[HSE06 hybrid DFT] Cu₃Pt₅ (Cmmm): atomic volume = 14.0 Å³/atom